{"compound": "sodium yttrium indium bromide NaYIn₂Br₆", "space_group": "R3, no. 146", "method": "PET-OMat-S (machine-learned potential)", "atomic volume [Å³/atom]": 36}
{"compound": "Rb2CaHgF6", "space_group": "Fm-3m", "method": "PET-MAD-S 1.6 (machine-learned potential)", "lowest q = 0 optical phonon frequency ν_opt (minus sign if imaginary) [cm^-1]": -64.86}
{"compound": "Zr-Mo-Ga compound Zr₄MoGa", "space_group": "P4/mcc, no. 124", "method": "OFR2", "atomic volume [Å³/atom]": 20}
{"compound": "sodium bismuth tin oxide NaBiSn₂O₆", "space_group": "Cmm2, no. 35", "method": "BLYP", "remark": "doubtful: it includes the strain energy of another functional's geometry", "heat of formation [eV atom⁻¹]": -1.3}
{"compound": "trilithium nitride", "space_group": "P6/mmm, no. 191", "system": "biaxial ε∥ = +1.2%, (0001) plane", "method": "GGA-PBEsol", "me* [m_0]": 0.31}
{"compound": "SnGe4Se3Te2", "space_group": "I4mm", "system": "+2% biaxial strain in the (110) plane", "method": "GGA-PBEsol", "calculated band-gap energy [eV]": 0.2}
{"compound": "WRu8", "space_group": "I4/mmm", "method": "HSE", "near-Fermi-level density of states (DOS, window half-width ≈ 0.2 eV) [states/eV per atom]": 0.829}
{"compound": "Cs₃Rb₂CuBiSb", "space_group": "R3m, no. 160", "system": "under 2 GPa pressure", "method": "r²SCAN", "atomic volume [Å³/atom]": 39}
{"compound": "InGa7Te3Se5", "space_group": "P3m1", "system": "+1.5% biaxial strain in the (0001) plane", "method": "HSE06+D3", "lattice strain Δd/d0 of the (0001) planes [%]": -0.847}
{"compound": "V-Co compound VCo₇", "space_group": "P6̄m2, no. 187", "method": "SevenNet-l3i5 (machine-learned potential)", "remark": "without LO-TO splitting", "maximum zone-center phonon frequency (no LO-TO splitting) [cm^-1]": 298}
{"compound": "In₂Al₅GaTe₄S₄", "space_group": "Cm, no. 8", "system": "biaxial ε∥ = +3.6%, (100) plane", "method": "HSE06+D3", "calculated Eg^dir [eV]": 0.964, "strain energy Es [meV per atom]": 19.46, "mean in-plane normal stress in the tension-positive convention [GPa]": 3.021}
{"compound": "Cs3O4F", "space_group": "I4/mmm", "method": "SevenNet-0 (machine-learned potential)", "bulk modulus B0 [GPa]": 19}
{"compound": "lithium selenide LiSe₂", "space_group": "Pa3̄, no. 205", "method": "r²SCAN", "near-Fermi-level density of states (DOS, window half-width ≈ 0.4 eV) [states/eV per atom]": 0.871}
{"compound": "magnesium aluminum iron sulfide Mg₂Al₂FeS₆", "space_group": "C2/m, no. 12", "method": "BEEF-vdW", "remark": "doubtful: the cell isn't fully relaxed", "magnetization M [μB per atom]": 0.4}
{"compound": "Ba₂CoPO₆", "space_group": "Fm3̄m, no. 225", "system": "ferromagnetic order", "method": "r²SCAN", "maximum local spin moment [μB]": 2.862}
{"compound": "Mn-Fe-Al compound Mn₄FeAl₅", "space_group": "P4/mmm, no. 123", "method": "PET-OMat-S (machine-learned potential)", "remark": "doubtful: it relaxed to a cell whose proportions differ from the given one's by over 8%", "heat of formation [eV atom⁻¹]": -0.3}